compound, symmetry, functional, isochoric specific heat at 298 K [J/(g K)]
BaHf(PO4)2, "P-3, No. 147", DFT-r2SCAN, 0.400
YMoN3, P21/m, DFT-r2SCAN, 0.402
RbDy2Cl7, Pnma, r2SCAN+rVV10, 0.359
BaNd2ZnO5, "I4/mcm, No. 140", DFT-r2SCAN, 0.336